DFT results

Q: What does DFT (r2SCAN) give for the Y15TiO16(O2)8(1 0 -1) surface (Cm, monoclinic) (remark: may be polar)?
A: The surface energy is 1.00 J/m2.

Task: estimate the r2SCAN+rVV10 result for the La3Sn(1 1 0) surface (Pm-3m, cubic).
Answer: surface energy 1.12 J/m2

Task: estimate the DFT (r2SCAN) result for the ordered Hf0.5Zr1.5C(0001) surface (P-3m1, trigonal).
Answer: surface energy 1.65 J/m2

Q: What does r2SCAN+rVV10 give for the VSe5(0 0 1) surface (P-1, triclinic)?
A: The surface energy is 0.19 J/m2.

Task: estimate the DFT (r2SCAN) result for the (210) surface of Ba2CaSeO6 (Fm-3m).
Answer: surface energy 1.13 J/m2

Q: What does r2SCAN+rVV10 give for the RbAlTe2(3 0 1) surface (I4/mcm, tetragonal)?
A: The surface energy is 0.37 J/m2.

Q: What does DFT-PBEsol give for the β-DyAl3(01-12) surface?
A: The surface energy is 1.37 J/m2.

Q: What does DFT (r2SCAN) give for the Ce3Ag4Sn4(0 1 1) surface (Immm, orthorhombic)?
A: The surface energy is 0.97 J/m2.

Task: estimate the r2SCAN+rVV10 result for the spinel cadmium indium selenide(3 1 0) surface.
Answer: surface energy 0.53 J/m2

Q: What does r2SCAN+rVV10 give for the TiCu3(1 1 1) surface (Pm-3m, cubic)?
A: The surface energy is 1.57 J/m2.

Q: What does RPBE give for the Pd4ZnSi(1 1 4) surface (Pnma, orthorhombic)?
A: The surface energy is 1.03 J/m2.

Task: estimate the r2SCAN+rVV10 result for the (010) surface of CuSn2As3 (Cc).
Answer: surface energy 0.78 J/m2

Q: What does r2SCAN+rVV10 give for the Mg3TeSe2(12-32) surface (P-3m1, trigonal)?
A: The surface energy is 0.60 J/m2.

Q: What does DFT (r2SCAN) give for the (120) surface of La2Pd5Cu5 (Pmmm)?
A: The surface energy is 1.37 J/m2.

Task: estimate the DFT (r2SCAN) result for the L12 Pt3Zn(2 2 1) surface.
Answer: surface energy 1.74 J/m2

Q: What does DFT-PBEsol give for the (111) surface of CeMgSn (Pnma)?
A: The surface energy is 1.04 J/m2.

Task: estimate the DFT (r2SCAN) result for the ThNi2Sn2(1 0 2) surface (P4/nmm, tetragonal) (spin-unpolarized).
Answer: surface energy 1.26 J/m2

Q: What does DFT (r2SCAN) give for the (110) surface of vysotskite (PdS) (P42/m)?
A: The surface energy is 0.99 J/m2.

Task: estimate the DFT (r2SCAN) result for the (101) surface of HfZrO4 (P-4m2).
Answer: surface energy 1.29 J/m2

Task: estimate the DFT (r2SCAN) result for the (100) surface of TaNb7 (I4/mmm).
Answer: surface energy 2.27 J/m2

Q: What does DFT (r2SCAN) give for the (001) surface of Sr3Ga2O6 (P21/c)?
A: The surface energy is 0.64 J/m2.

Task: estimate the r2SCAN+rVV10 result for the half-Heusler MgAuSn(2 1 1) surface (F-43m, cubic).
Answer: surface energy 1.14 J/m2

Task: estimate the r2SCAN+rVV10 result for the (105) surface of Ta3Nb2 (I4/mmm).
Answer: surface energy 2.71 J/m2

Q: What does RPBE give for the Bi4As3Te(1 1 0) surface (Pm, monoclinic)?
A: The surface energy is 0.14 J/m2.

Task: estimate the DFT (r2SCAN) result for the Yb3AlO(2 2 1) surface (Pm-3m, cubic).
Answer: surface energy 1.26 J/m2

Task: estimate the DFT (r2SCAN) result for the Sr16RuSi7O32(1 0 0) surface (P1, triclinic) (remark: may be polar).
Answer: surface energy 0.92 J/m2

Task: estimate the DFT (r2SCAN) result for the (013) surface of HfPdGa2 (Pnma).
Answer: surface energy 1.71 J/m2

Q: What does DFT (r2SCAN) give for the (001) surface of Zr2AlSi (Amm2)?
A: The surface energy is 1.89 J/m2.

Q: What does DFT (r2SCAN) give for the (13-1) surface of Mg8Cd15ZnS24 (P1)?
A: The surface energy is 0.50 J/m2.

Q: What does DFT (r2SCAN) give for the (101) surface of MnPd7Ge2 (I4/mmm)?
A: The surface energy is 1.40 J/m2.

Task: estimate the DFT (r2SCAN) result for the (001) surface of Ca2Mg2As2O (I4/mmm).
Answer: surface energy 0.53 J/m2

Q: What does DFT (r2SCAN) give for the Li5YS4(0 1 5) surface (Immm, orthorhombic)?
A: The surface energy is 0.45 J/m2.